Simulation summary

r²SCAN+rVV10 gives RbYCuSe$_{3}$ (P2$_{1}$/m) a cell volume per atom of 28 A^3/atom.
r²SCAN shifted to the HSE06 gap predicts that La$_{2}$BiCuS$_{5}$ (Pnma) has a calculated excess of the optical onset over the energy gap of 0.25 eV, a direct absorption onset at α = 10 μm⁻¹ of 2.61 eV, an absorption coefficient at 589 nm from direct transitions of 1.0 per μm and an ideal PCE at 0.5 μm absorber thickness (direct transitions only) of 20.0 %.